| formula | space group | theory | formation energy [eV per atom] |
|---|---|---|---|
| orthorhombic SrGeSn₂O₆ | Imm2 | MACE-MPA-0 (machine-learned potential) | -1.9 |
| Ba2Tl2O5 | Ima2 | DFT-r2SCAN | -1.8 |
| trigonal Al₃Ga₂TlAs₆ | P3m1 | DFT-r2SCAN | -0.4 |
| NaTlSe2 | P-6m2 | DFT-PBEsol | -0.5 |